{"formula": "reactant complex of the gas-phase oxidative addition Ir(acac)(CO) + HI → IrH(acac)I(CO)", "case": "singlet; acac: acetylacetonate", "xc": "PW6B95-D3(BJ)//ωB97X-D3(BJ)", "remark": "not checked against measurements", "enthalpy relative to the separated reactants at 298 K [kJ mol⁻¹]": -122.0}
{"formula": "product-side complex on the gas-phase ligand-exchange pathway from RhCl3 + AlH(CH3)2 to RhHCl2 + Al(CH3)2Cl", "case": "singlet", "xc": "PBE0-D3(BJ)//ωB97X-D3(BJ)", "remark": "not checked against measurements; a ground state's spin is unsure", "enthalpy relative to the separated reactants at 298 K [kJ mol⁻¹]": -409.2}
{"formula": "the reactant complex of the gas-phase abstraction Ru(CH2CHCHCH2)(PhEt) + H → Ru(cyclo[C(CH2CH2)CHCHCHCHCH])(CH2CHCHCH2) + H2", "case": "doublet; PhEt: ethylbenzene", "xc": "ωB97M-V//ωB97X-D3(BJ)", "remark": "not checked against measurements", "enthalpy relative to the separated reactants at 298 K [kJ mol⁻¹]": -82.1}
{"formula": "an intermediate of the gas-phase ligand exchange MoF6 + AlI3 → MoF5I + AlFI2", "case": "singlet, with both the old and the new bonds", "xc": "PBE0-D3(BJ)//ωB97X-D3(BJ)", "remark": "not checked against measurements", "enthalpy relative to the separated reactants at 298 K [kJ mol⁻¹]": -33.3}
{"formula": "product-side complex on the gas-phase ligand-exchange pathway from HfF4 + TiCl4 to HfClF3 + TiCl3F", "case": "singlet", "xc": "PW6B95-D3(BJ)//ωB97X-D3(BJ)", "remark": "not checked against measurements", "enthalpy relative to the separated reactants at 298 K [kJ mol⁻¹]": -55.9}
{"formula": "product complex for MoF6 + Si(NH2)3 → MoF5 + SiF(NH2)3 in the gas phase", "case": "doublet; second reactant: a molecular model of a K centre, which is a threefold Si with an unpaired electron; surface modeled: silicon nitride", "xc": "r²SCAN-D4//ωB97X-D3(BJ)", "remark": "not checked against measurements", "enthalpy relative to the separated reactants at 298 K [kJ mol⁻¹]": -383.9}
{"formula": "product complex of the gas-phase ligand exchange InCp + AlCl3 → InCl + AlCpCl2", "case": "singlet", "xc": "PW6B95-D3(BJ)//ωB97X-D3(BJ)", "remark": "not checked against measurements", "enthalpy relative to the separated reactants at 298 K [kJ mol⁻¹]": -105.6}
{"formula": "product complex of the gas-phase protolysis IrF6 + HN(CH3)2 → Ir(N(CH3)2)F5 + HF", "case": "quartet", "xc": "ωB97M-V//ωB97X-D3(BJ)", "remark": "not checked against measurements; strong spin-orbit coupling is left out", "enthalpy relative to the separated reactants at 298 K [kJ mol⁻¹]": -203.4}
{"formula": "pre-reaction complex for the gas-phase reaction MoOF4 + SiH(OSiH3)3 → MoO(Si(OSiH3)3)F3 + HF", "case": "singlet; second reactant: a molecular model of a hydride; surface modeled: silica", "xc": "ωB97M-V//ωB97X-D3(BJ)", "remark": "not checked against measurements", "enthalpy relative to the separated reactants at 298 K [kJ mol⁻¹]": -59.1}
{"formula": "product-side complex on the gas-phase ligand-exchange pathway from IrCl3 + Si2H6 to IrHCl2 + SiH3SiH2Cl", "case": "triplet", "xc": "r²SCAN-D4//ωB97X-D3(BJ)", "remark": "not checked against measurements; strong spin-orbit coupling is left out", "enthalpy relative to the separated reactants at 298 K [kJ mol⁻¹]": -137.9}
{"formula": "product complex for SiCl3(CH2CH2CH3) + Si(NH2)4 → SiCl2(NH2)(CH2CH2CH3) + SiCl(NH2)3 in the gas phase", "case": "singlet; second reactant: a molecular model of an amino group; surface modeled: silicon nitride", "xc": "ωB97M-V//ωB97X-D3(BJ)", "remark": "not checked against measurements", "enthalpy relative to the separated reactants at 298 K [kJ mol⁻¹]": -43.6}
{"formula": "gas-phase encounter complex of C6H5NH2 and SiF(OSiH3)3 leading to HF and Si(OSiH3)3(NHC6H5)", "case": "singlet; second reactant: a molecular model of a fluoride; surface modeled: silica", "xc": "ωB97M-V//ωB97X-D3(BJ)", "remark": "not checked against measurements", "enthalpy relative to the separated reactants at 298 K [kJ mol⁻¹]": -34.0}
{"formula": "product complex of the gas-phase protolysis Co(acac)2 + HCl → Co(acac)Cl + Hacac", "case": "quartet; Hacac: acetylacetone (enol), acac: acetylacetonate", "xc": "ωB97M-V//ωB97X-D3(BJ)", "remark": "not checked against measurements", "enthalpy relative to the separated reactants at 298 K [kJ mol⁻¹]": -54.5}
{"formula": "the product complex of the gas-phase reaction HfCp2Cl2 + SiF(OH)(OSiH3)2 → Hf(OSiF(OSiH3)2)CpCl2 + CpH", "case": "singlet; second reactant: a molecular model of a silanol beside a fluoride; surface modeled: silica", "xc": "r²SCAN-D4//ωB97X-D3(BJ)", "remark": "not checked against measurements", "enthalpy relative to the separated reactants at 298 K [kJ mol⁻¹]": -55.1}
{"formula": "entrance complex for the YCl2 + SiH3Cl abstraction channel of the gas-phase YCl3 + SiH3 reaction", "case": "doublet", "xc": "r²SCAN-D4//ωB97X-D3(BJ)", "remark": "not checked against measurements", "enthalpy relative to the separated reactants at 298 K [kJ mol⁻¹]": -42.9}
{"formula": "an intermediate of the gas-phase ligand exchange IrF6 + Al(CH3)3 → Ir(CH3)F5 + Al(CH3)2F", "case": "quartet, whose only reacting bonds are the old Ir-F and the new Al-F", "xc": "ωB97M-V//ωB97X-D3(BJ)", "remark": "not checked against measurements; strong spin-orbit coupling is left out", "enthalpy relative to the separated reactants at 298 K [kJ mol⁻¹]": -251.9}
{"formula": "pre-reaction complex of the gas-phase ligand exchange BBr3 + AlCl3 → BBr2Cl + AlBrCl2", "case": "singlet", "xc": "PBE0-D3(BJ)//ωB97X-D3(BJ)", "remark": "not checked against measurements", "enthalpy relative to the separated reactants at 298 K [kJ mol⁻¹]": -34.8}
{"formula": "the reactant complex of the gas-phase oxidative addition Ni(CO)3 + HI → NiHI(CO)3", "case": "singlet", "xc": "PW6B95-D3(BJ)//ωB97X-D3(BJ) (ωB97X-V for some structures)", "remark": "not checked against measurements", "enthalpy relative to the separated reactants at 298 K [kJ mol⁻¹]": -24.1}
{"formula": "reactant complex of the gas-phase protolysis Rh(cod)Cp + HCl → Rh(cod)Cl + CpH", "case": "singlet; cod: 1,5-cyclooctadiene", "xc": "ωB97M-V//ωB97X-D3(BJ)", "remark": "not checked against measurements", "enthalpy relative to the separated reactants at 298 K [kJ mol⁻¹]": -27.8}
{"formula": "reactant complex of the gas-phase oxygen transfer Rh(acac)(CO) + N2O → RhO(acac)(CO) + N2", "case": "singlet; acac: acetylacetonate", "xc": "ωB97M-V//ωB97X-D3(BJ)", "remark": "not checked against measurements", "enthalpy relative to the separated reactants at 298 K [kJ mol⁻¹]": -88.4}
{"formula": "product complex of the gas-phase reaction Si(CH3)3(NHSi(CH3)3) + Si(OH)(NH2)3 → Si(CH3)3(OSi(NH2)3) + Si(CH3)3(NH2)", "case": "singlet; second reactant: a molecular model of a silanol on nitride; surface modeled: silicon nitride", "xc": "PW6B95-D3(BJ)//ωB97X-D3(BJ)", "remark": "not checked against measurements", "enthalpy relative to the separated reactants at 298 K [kJ mol⁻¹]": -83.8}
{"formula": "the reactant complex of the gas-phase protolysis TiCl4 + H2O2 → Ti(OOH)Cl3 + HCl", "case": "singlet", "xc": "PBE0-D3(BJ)//ωB97X-D3(BJ)", "remark": "not checked against measurements", "enthalpy relative to the separated reactants at 298 K [kJ mol⁻¹]": -31.7}
{"formula": "encounter complex of RhCl(CO)2 and CH3CH(CH3)OH in the gas-phase protolysis yielding Rh(CH3CH(CH3)O)(CO)2 and HCl", "case": "singlet", "xc": "r²SCAN-D4//ωB97X-D3(BJ)", "remark": "not checked against measurements", "enthalpy relative to the separated reactants at 298 K [kJ mol⁻¹]": -127.2}
{"formula": "reactant complex of the gas-phase reaction Si(CH3)3(NHSi(CH3)3) + Si(OH)(OSiH3)3 → Si(CH3)3(OSi(OSiH3)3) + Si(CH3)3(NH2)", "case": "singlet; second reactant: a molecular model of a lone silanol; surface modeled: silica", "xc": "PBE0-D3(BJ)//ωB97X-D3(BJ)", "remark": "not checked against measurements", "enthalpy relative to the separated reactants at 298 K [kJ mol⁻¹]": -48.5}